Computed values

With DFT (r2SCAN), we obtain for CdIn2SnAs3P (P1) a formation energy from the elements of -0.28 eV per atom.
With SevenNet-l3i5 (machine-learned potential), we obtain for Au2CuIn (I4/mmm) a formation energy from the elements of -0.10 eV per atom.
With HSE06+D3(BJ), we obtain for C$_{17}$H$_{10}$N$_5$O$_8$S$_4$ (P$\bar{1}$) a calculated minimum direct band gap of 1.052 eV.
With r2SCAN+SOC, we obtain for ordered Sc$_2$Cd$_{0.5}$Zn$_{0.5}$Cu (R$\bar{3}$m) a calculated E$_{gap}$ of 0.00 eV.
Calculations on Zr$_2$GeC MAX phase (P6$_3$/mmc) with DFT (PBEsol) yield a DOS within ~0.2 eV of E$_F$ of 0.353 states/eV per atom, a Hill shear modulus of 93.47 GPa, a Hill Young's modulus E$_H$ of 233.6 GPa, a c$_{11}$ of 266.7 GPa, a c$_{12}$ of 86.64 GPa and a c$_{13}$ of 106.9 GPa.
Calculations on Mg2YbWO6 (R3) with SevenNet-0 (machine-learned potential) yield a Hill shear modulus of 60.54 GPa, a Hill Young's modulus E$_H$ of 157.9 GPa, a c$_{11}$ of 242.3 GPa, a c$_{12}$ of 112.7 GPa, a c$_{13}$ of 85.66 GPa and a c$_{33}$ of 180.0 GPa.
With MACE-MPA-0 (machine-learned potential), we obtain for Al3NO7 (R3m) a Hill shear modulus of 58.93 GPa, a Hill Young's modulus E$_H$ of 150.9 GPa, a c$_{11}$ of 206.3 GPa, a c$_{12}$ of 93.81 GPa, a c$_{13}$ of 58.82 GPa and a c$_{33}$ of 199.4 GPa.
With PET-OMat-S (machine-learned potential), we obtain for C3 Si1 Ta1 Zr5 (P3m1) a minimum optical phonon frequency ω$_{min}$ at the Γ point (imaginary modes negative) of -51.61 1/cm.
With MS-B86bl, we obtain for Pt5Ni3 (Cmmm) (no spin) a DOS within ~0.4 eV of E$_F$ of 1.652 states/eV per atom.
Calculations on Ga4As3Sb (R3m) with PET-MAD-S 1.6 (machine-learned potential) yield a formation energy from the elements of -0.37 eV per atom.
Calculations on Ti3Si4C7 (R3m) with PET-OMat-S (machine-learned potential) yield a mean atomic volume of 11.7 Å^3/atom.
Calculations on Nb1 Ni7 (Fm$\bar{3}$m) with DFT (PBEsol) yield a mean atomic volume of 11.2 Å^3/atom.
With hybrid DFT (HSE06), we obtain for stannite Cu2CdSiTe4 (I-42m) (-1.5% biaxial strain in the (100) plane) a calculated E$_{gap}$ of 1.27 eV.
With PET-OMAD-S (machine-learned potential), we obtain for ordered Cd$_2$SnS$_{1.5}$Te$_{1.5}$ (P3m1) (remark: without LO-TO splitting) a highest phonon wavenumber at q = 0 (without LO–TO splitting) of 218 1/cm.
Calculations on Pb1 Pt1 Sr1 (P2$_1$3) (+3% biaxial strain in the (001) plane) with PET-OMAD-S (machine-learned potential) yield a mean atomic volume of 30.2 Å^3/atom.
Calculations on La2 Ni1 O12 Sr2 W2 (R$\bar{3}$m) (at 5 GPa) with DFT (r2SCAN) yield a calculated E$_{gap}$ of 2.46 eV.